DFT results

At the r²SCAN+rVV10//rev-vdW-DF2 level, bond scission in Mo(C6H6)2* to give Mo(C6H6)* and C6H6* on a β-Mo2N(001) slab terminated by Mo and N atoms (remark: this method puts whole depositions too far uphill; an adsorbed state has a lower form, perhaps behind a barrier) shows an energy of reaction with all species adsorbed separately of -2.89 eV.